Computed values

The reaction [C2H3O2]* + Ru(EtCp)2 → EtCp* + [C2H3O2]Ru(EtCp)* (Ru(EtCp)2 = bis(ethylcyclopentadienyl)ruthenium) at a full inhibitor layer of acetic acid (bound by AcOH + OH* → C2H3O2* + H2O; 5.4 per nm²) on amorphous Al2O3 with 7.2 OH/nm² (1.11 nm² slab cell, gas phase at 10 Pa) was studied in transition-state theory on rev-vdW-DF2//r2SCAN+rVV10 (remark: not checked against measurements; crowded by its periodic images; from a constrained structure, not a true saddle; one patch of a glass that a learned potential made; the reference layer relaxed to a lower form; the slab has a lower form; with estimated vibrations), where its Arrhenius activation energy of the reaction from the adsorbed state (250 °C) equals 5.17 eV and its log10 of the rate constant of the reaction from the adsorbed state in s⁻¹ (250 °C) equals -37.9.
The reaction Ru(chd)(CO)3 → C9H7O3Ru* + H* (by C-H scission; Ru(chd)(CO)3 = tricarbonyl(1,3-cyclohexadiene)ruthenium) at a full inhibitor layer of acetic acid (bound by AcOH → C2H3O2* + ½ H2; 7.6 per nm²), less one molecule per cell, on bare Ru(0001) (1.57 nm² cell, gas at 10 Pa) was studied in transition-state theory on rev-vdW-DF2//r2SCAN+rVV10 (remark: not checked against measurements; with estimated vibrations), where its Arrhenius activation energy of the reaction from the adsorbed state (250 °C) equals 1.74 eV, its log10 of the rate constant of the reaction from the adsorbed state in s⁻¹ (250 °C) equals -6.5 and its log10 of the reaction probability per collision (250 °C) equals -22.2.